Task: estimate the r²SCANh result for Sr3Ta6Si4O26 [P-62m].
Answer: net magnetic moment μ 0.00 Bohr magnetons per atom

Task: estimate the PBEsol result for Cs2Rb4O [I41/acd].
Answer: net magnetic moment μ 0.00 Bohr magnetons per atom

Q: What does r²SCAN+rVV10 give for K2Se3 [Aea2]?
A: The net magnetic moment μ is 0.00 Bohr magnetons per atom.

Task: estimate the r²SCAN+rVV10 result for Ca4Sn3S5 [I4/mmm].
Answer: net magnetic moment μ 0.00 Bohr magnetons per atom

Q: What does r²SCAN+rVV10 give for KLi2Ba3Ag2Po2Te6 [Cmm2]?
A: The net magnetic moment μ is 0.00 Bohr magnetons per atom.

Q: What does r²SCAN0 give for BaSiO3 [P212121]?
A: The net magnetic moment μ is 0.00 Bohr magnetons per atom.

Q: What does r²SCAN+U give for Cu2Zn3(AsO4)3 [C2/c]?
A: The net magnetic moment μ is 0.00 Bohr magnetons per atom.

Q: What does r2SCAN give for Ta5NbRe4 [P4/mmm]?
A: The net magnetic moment μ is 0.00 Bohr magnetons per atom.

Q: What does r2SCAN give for ordered Sr0.4Ca0.6Si [Cmcm]?
A: The net magnetic moment μ is 0.00 Bohr magnetons per atom.

Task: estimate the r²SCAN+D4 result for Hf4AsN4Br2 [R3m].
Answer: net magnetic moment μ 0.00 Bohr magnetons per atom

Task: estimate the r²SCAN+rVV10 result for ordered Mg0.5Cd0.5I2 [I-4].
Answer: net magnetic moment μ 0.00 Bohr magnetons per atom

Task: estimate the r2SCAN result for Re2MnCuSi5 [Imm2].
Answer: net magnetic moment μ 0.00 Bohr magnetons per atom